## PtAl2 (space group Fm-3m), single additional C atom, Pt-site kick-out, with the displaced Pt kept in the cell
RPBE results
remark: not checked against measurements; a lower pair with a displaced host atom isn't counted
formation energy relative to that of C's most stable site (extreme Pt-rich limit, where a native defect costs no energy): 0.00 eV
formation energy relative to that of C's most stable site (extreme Al-rich limit, where a native defect costs no energy): 1.30 eV
formation energy relative to that of C's most stable site (chemical potentials midway between their two extremes): 0.60 eV

## AuAl (space group P2_1/m), C at a vacancy of Au near Au on Al's site, replacing one 2e Al atom whose nearest neighbor is Au at 2.61 Å, cell with β = 92°
RPBE results
remark: not checked against measurements; a lower pair with a displaced host atom isn't counted; may depend on the cell's size
formation energy relative to that of C's most stable site (extreme Au-rich limit, where a native defect costs no energy): 0.05 eV
formation energy relative to that of C's most stable site (extreme Al-rich limit, where a native defect costs no energy): 1.77 eV
formation energy relative to that of C's most stable site (chemical potentials midway between their two extremes): 0.91 eV